MACE-MPA-0 (machine-learned potential) predicts that tetragonal Hf5IrGa2 (space group I4/mmm, no. 139) has a wavenumber of the lowest-lying optical phonon at the Brillouin zone centre (negative if imaginary) of 51.80 cm^-1.
MACE-MPA-0 (machine-learned potential) gives cubic WNiCoCu (space group F-43m, no. 216) a wavenumber of the lowest-lying optical phonon at the Brillouin zone centre (negative if imaginary) of 158.1 cm^-1.
GGA-PBEsol predicts that PdGeF6 (space group R-3m) (remark: doubtful) has a wavenumber of the lowest-lying optical phonon at the Brillouin zone centre (negative if imaginary) of -53.03 cm^-1.
GGA-PBEsol predicts that K2CdGe (space group Cmcm) has a wavenumber of the lowest-lying optical phonon at the Brillouin zone centre (negative if imaginary) of 54.23 cm^-1.
MACE-MPA-0 (machine-learned potential) predicts that Ba4Al6O12Te (space group I-43m) has a wavenumber of the lowest-lying optical phonon at the Brillouin zone centre (negative if imaginary) of 55.41 cm^-1.
MACE-MPA-0 (machine-learned potential) predicts that tetragonal Sc2Cd (space group I4/mmm, no. 139) has a wavenumber of the lowest-lying optical phonon at the Brillouin zone centre (negative if imaginary) of 117.2 cm^-1.
PET-OMat-S (machine-learned potential) gives triclinic MnCoCl3I (space group P1, no. 1) (remark: not the ground state) a wavenumber of the lowest-lying optical phonon at the Brillouin zone centre (negative if imaginary) of 33.11 cm^-1.
SevenNet-0 (machine-learned potential) predicts that tetragonal VCo2Pt (space group P4/mmm, no. 123) has a wavenumber of the lowest-lying optical phonon at the Brillouin zone centre (negative if imaginary) of -79.16 cm^-1.
PET-MAD-S 1.6 (machine-learned potential) gives rhombohedral MgSn2As2 (space group R-3m, no. 166) a wavenumber of the lowest-lying optical phonon at the Brillouin zone centre (negative if imaginary) of 62.73 cm^-1.
MACE-MPA-0 (machine-learned potential) gives YBiO2Te (space group P21/m) a wavenumber of the lowest-lying optical phonon at the Brillouin zone centre (negative if imaginary) of 58.22 cm^-1.
EAM (force field) predicts that Pt5Cu (space group P-6m2) has a wavenumber of the lowest-lying optical phonon at the Brillouin zone centre (negative if imaginary) of 31.79 cm^-1.
GGA-PBEsol gives tetragonal CaLaMn4Ge4 (space group P4/mmm, no. 123) a wavenumber of the lowest-lying optical phonon at the Brillouin zone centre (negative if imaginary) of 90.14 cm^-1.
DFT-LDA gives tetragonal Ba2CuO2Cl2 (space group I4/mmm, no. 139) a wavenumber of the lowest-lying optical phonon at the Brillouin zone centre (negative if imaginary) of 82.73 cm^-1.
GGA-PBEsol predicts that orthorhombic gallium orthovanadate (GaVO4) (space group Cmmm, no. 65) has a wavenumber of the lowest-lying optical phonon at the Brillouin zone centre (negative if imaginary) of -378.3 cm^-1.
MACE-MPA-0 (machine-learned potential) predicts that Cu2RhCo4Ni (space group P4/mmm) has a wavenumber of the lowest-lying optical phonon at the Brillouin zone centre (negative if imaginary) of 116.0 cm^-1.
EAM (force field) predicts that orthorhombic Ni5Au3 (space group Cmmm, no. 65) has a wavenumber of the lowest-lying optical phonon at the Brillouin zone centre (negative if imaginary) of 57.83 cm^-1.
PET-OMat-S (machine-learned potential) gives monoclinic Tl2SnSeTe (space group P21/m, no. 11) a wavenumber of the lowest-lying optical phonon at the Brillouin zone centre (negative if imaginary) of 21.46 cm^-1.
rev-vdW-DF2 gives cubic Li2RhGa (space group F-43m, no. 216) (+2.4% (001) biaxial strain, out-of-plane dimension fixed) a wavenumber of the lowest-lying optical phonon at the Brillouin zone centre (negative if imaginary) of 160.4 cm^-1.
EAM (force field) gives orthorhombic CuCo3Ni2 (space group Amm2, no. 38) a wavenumber of the lowest-lying optical phonon at the Brillouin zone centre (negative if imaginary) of 110.1 cm^-1.
DFT-LDA predicts that cubic Ti3Ge (space group Pm-3n, no. 223) has a wavenumber of the lowest-lying optical phonon at the Brillouin zone centre (negative if imaginary) of 139.5 cm^-1.
GGA-PBEsol predicts that trigonal carborundum (SiC) (space group P3m1, no. 156) has a wavenumber of the lowest-lying optical phonon at the Brillouin zone centre (negative if imaginary) of 163.0 cm^-1, an average high-frequency dielectric constant of 7.146, a static refractive index n(0) averaged over directions of 2.673 and a double refraction (n_e − n_o) of 0.042. As measured, SiC (3C, F-43m) has an electronic permittivity of 6.38 (298 K). As measured, SiC (wurtzite, P63mc) has a refractive index of 2.648 (at 589.5 nm). As measured, SiC (α (4H or 6H)) has a size of the birefringence of 0.043 (single crystal, at 589 nm).
PET-OMat-S (machine-learned potential) predicts that tetragonal Au3Cu4Si (space group P4/mmm, no. 123) has a wavenumber of the lowest-lying optical phonon at the Brillouin zone centre (negative if imaginary) of 34.27 cm^-1.
SevenNet-0 (machine-learned potential) gives orthorhombic TaMoIr2Co4 (space group Amm2, no. 38) a wavenumber of the lowest-lying optical phonon at the Brillouin zone centre (negative if imaginary) of 48.97 cm^-1.
MACE-MPA-0 (machine-learned potential) gives Ti6Ga2S (space group Fm-3m) a wavenumber of the lowest-lying optical phonon at the Brillouin zone centre (negative if imaginary) of 55.73 cm^-1.
SevenNet-l3i5 (machine-learned potential) gives tetragonal CrNi12Sn3 (space group P4/mmm, no. 123) a wavenumber of the lowest-lying optical phonon at the Brillouin zone centre (negative if imaginary) of 59.43 cm^-1.
PET-OMat-S (machine-learned potential) predicts that orthorhombic Mn2Hg5Ga (space group Pbam, no. 55) (remark: not the ground state) has a wavenumber of the lowest-lying optical phonon at the Brillouin zone centre (negative if imaginary) of 13.58 cm^-1.
r2SCAN meta-GGA predicts that rhombohedral ScInGaAlSe6 (space group R3, no. 146) has a wavenumber of the lowest-lying optical phonon at the Brillouin zone centre (negative if imaginary) of 58.15 cm^-1.
PET-OMAD-S (machine-learned potential) gives cubic BaYPd4 (space group F-43m, no. 216) a wavenumber of the lowest-lying optical phonon at the Brillouin zone centre (negative if imaginary) of 53.57 cm^-1.
GGA-PBEsol predicts that Sc3Pt2Ag (space group P4/mmm) has a wavenumber of the lowest-lying optical phonon at the Brillouin zone centre (negative if imaginary) of 63.03 cm^-1.
PET-MAD-S 1.6 (machine-learned potential) predicts that trigonal Pb3SSe2 (space group P-3m1, no. 164) (+0.75% isotropic strain within the (0001) plane) has a wavenumber of the lowest-lying optical phonon at the Brillouin zone centre (negative if imaginary) of 38.79 cm^-1.
PET-MAD-S 1.6 (machine-learned potential) gives In7GaAs5Sb3 (space group R3m) a wavenumber of the lowest-lying optical phonon at the Brillouin zone centre (negative if imaginary) of 20.59 cm^-1.
SevenNet-0 (machine-learned potential) predicts that orthorhombic Sc4S (space group Cmce, no. 64) has a wavenumber of the lowest-lying optical phonon at the Brillouin zone centre (negative if imaginary) of 95.95 cm^-1.